Q: What does HSE06@PBE give for BAlP2 (P-4m2, tetragonal)?
A: The computed minimum direct band gap is 1.488 eV.